When the YHOSe (010) surface (space group P21/m) (11.8 Å thick film) is calculated with DFT (PBEsol), the conduction band minimum below the vacuum level is 2.56 eV.

We ran DFT (PBEsol) on V2OH4 (space group C2/m) and found that its V/N is 6.8 A^3/atom.

We ran HSE06 hybrid DFT on a free-standing 2D crystal of MnTeMoO6 and found that its length of lattice vector a is 5.084 Å, its lattice parameter b is 5.318 Å and its distance between the outermost atomic planes is 7.703 Å.

We ran r2SCAN meta-GGA on MnNi3Zn2 (space group P-3m1) and found that its second-order elastic constant C13 is 77.49 GPa, its second-order elastic constant C33 is 337.4 GPa, its second-order elastic constant C44 is 64.14 GPa, its largest local magnetic moment (spin contribution) is 3.728 Bohr magnetons, its Hill-averaged Poisson ratio is 0.302 and its longitudinal wave speed c_L in a polycrystal is 5.561 km s⁻¹.